DFT results

Crystal & Space group & Case & Theory & Result \\
\hline
SnMoSe$_4$ & Cm & - & mBEEF & calculated band gap E$_g$ 0.00 eV \\
Pb2CdSeTe2 & C2/m & (110) surface, 12.5 Å film & TPSS & calculated direct band gap 1.159 eV \\